orthorhombic Y3GaO6(110) grown on orthorhombic CaMnO3(001); r2SCAN+rVV10 with HSE06 band edges; valence band lineup (Y3GaO6 measured from CaMnO3): -0.15 eV; conduction band lineup (Y3GaO6 measured from CaMnO3): 3.38 eV
V(110) contact to ML α-In2Se3 (octahedral In down); r2SCAN+rVV10 with HSE06 band edges (remark: the sheet didn't stay whole; this method failed a lab check: a barrier's change between two contacts, against spectra); n-type Schottky barrier height: 0.269 eV; p-type Schottky barrier height: 1.269 eV
CuTc–ZrO2 interface; DFT-r2SCAN (remark: a learned potential made the glass; this method failed a lab check: effective work function on HfO₂); effective work function (EWF): 4.115 eV
cubic TaIr3(111)/hexagonal BaNiO3(10-10) Schottky contact; r2SCAN+rVV10 with HSE06 band edges (remark: this method failed a lab check: a barrier's change between two metals on one substrate); n-type Schottky barrier height: 0.76 eV; p-type Schottky barrier height: 2.43 eV
CdTe–Hg0.5Cd0.5Se0.0625Te0.9375 heterointerface grown on CdTe(110); HSE06+SOC; conduction band lineup (Hg0.5Cd0.5Se0.0625Te0.9375 measured from CdTe): -0.661 eV; valence band lineup (CdTe measured from Hg0.5Cd0.5Se0.0625Te0.9375): -0.228 eV; calculated band gap of CdTe: 1.266 eV; calculated band gap of Hg0.5Cd0.5Se0.0625Te0.9375: 0.377 eV
VGe2 on an AlN(000-1) substrate; r2SCAN with HSE06 band edges (remark: this method failed its lab check); n-type Schottky barrier height: 2.50 eV; p-type Schottky barrier height: 3.11 eV
cubic CdS(110) on antiperovskite Sr3BiN(110); r2SCAN+rVV10; ideal work of separation: 1.29 J/m²; minimum distance across the interface d_min: 2.14 Å; interface dipole: 2.75 eV
rhombohedral NaErS2(0001) on trigonal CaMg2Bi2(0001); r2SCAN+rVV10; ideal work of separation: 0.52 J/m²; minimum distance across the interface d_min: 2.70 Å; interface dipole: -1.96 eV
Pnnm RuSb2(010) on Pnma Ca3AsN(110); r2SCAN+rVV10 with HSE06 band edges; valence band lineup (RuSb2 measured from Ca3AsN): -0.29 eV; conduction band lineup (RuSb2 measured from Ca3AsN): -1.40 eV
P-3m1 PtSe2(0001) on C2/m MgV2O6(001); r2SCAN+rVV10 with HSE06 band edges (remark: this method failed a lab check: a barrier's change between two metals on one substrate); n-type Schottky barrier height: 1.23 eV; p-type Schottky barrier height: 2.75 eV
Hf0.6Nb0.4O2.2/ML MoS2 heterojunction; DFT-r2SCAN (remark: a learned potential made the glass; this method failed its lab check); dielectric film density: 6.234 g/cm3; gate dielectric optical permittivity ε_opt: 3.920
trigonal Co2AlSi2(0001) on tetragonal AgGaS2(101); r2SCAN+rVV10 (remark: this method failed a lab check: work of separation); ideal work of separation: 1.33 J/m²
HfGe2 on diamond(001); r2SCAN with HSE06 band edges (remark: this method failed its lab check); n-type Schottky barrier height: 4.03 eV; p-type Schottky barrier height: 1.27 eV
F-43m CdTe(110) on P4/nmm SnO(001); r2SCAN+rVV10 with HSE06 band edges; valence band lineup (CdTe measured from SnO): -1.04 eV; conduction band lineup (CdTe measured from SnO): 0.01 eV
Ge0.9Al0.1O1.95/4H-SiC heterojunction; DFT-r2SCAN (remark: a learned potential made the glass); dielectric film density: 3.483 g/cm3; gate dielectric optical permittivity ε_opt: 2.551
Au(001) on Mg2SiO4(100) (olivine structure); r2SCAN+rVV10 (remark: this method failed a lab check: a work of adhesion's change between two substrates); ideal work of separation: 0.88 J/m²; Wad (capped at 2γ_metal): 0.88 J/m²; Young's contact angle: 111 °
Pnma Sr2Ge(010) on R-3m KNdTe2(0001); r2SCAN+rVV10; ideal work of separation: 0.42 J/m²; minimum distance across the interface d_min: 3.26 Å; interface dipole: 2.23 eV
P63/mmc Ti(0001) on Cmcm InPO4(011); r2SCAN+rVV10 with HSE06 band edges (remark: this method failed a lab check: a barrier's change between two metals on one substrate); n-type Schottky barrier height: 0.57 eV; p-type Schottky barrier height: 3.95 eV
tetragonal CdZnTe2(100) [zincblende (110)] grown on monoclinic Cu2GeSe3(010); r2SCAN+rVV10 with HSE06 band edges; valence band lineup (CdZnTe2 measured from Cu2GeSe3): -0.60 eV; conduction band lineup (CdZnTe2 measured from Cu2GeSe3): 0.45 eV
crystalline Zr3Tc–Al2O3 interface, interfacial oxygen 4.5 nm⁻²; r2SCAN with HSE06 band edges (remark: a learned potential made the glass; doubtful); p-type Schottky barrier height: 5.141 eV
cubic Laves phase YNi2(100)/cubic GaP(100) Schottky contact; r2SCAN+rVV10 with HSE06 band edges (remark: this method failed a lab check: a barrier's change between two metals on one substrate); n-type Schottky barrier height: 1.23 eV; p-type Schottky barrier height: 0.98 eV
Ru(10-10) contact to ML PtSe2; r2SCAN+rVV10 with HSE06 band edges (remark: the sheet didn't stay whole; this method failed a lab check: a barrier's change between two contacts, against spectra); n-type Schottky barrier height: 1.261 eV; p-type Schottky barrier height: 0.48 eV
anti-CdI2-structured Ta2C(0001) covered by Ba(110); r2SCAN+rVV10; ideal work of separation: 1.95 J/m²; Wad (capped at 2γ_metal): 0.80 J/m²; Young's contact angle: 0 °; equilibrium interface separation deq: 3.08 Å
F-43m CuCl(110) on I-42d ZnGeP2(110); r2SCAN+rVV10 with dielectric-dependent hybrid r2SCAN band edges (remark: this method missed its lab check); valence band lineup (CuCl measured from ZnGeP2): -0.66 eV; conduction band lineup (CuCl measured from ZnGeP2): 0.51 eV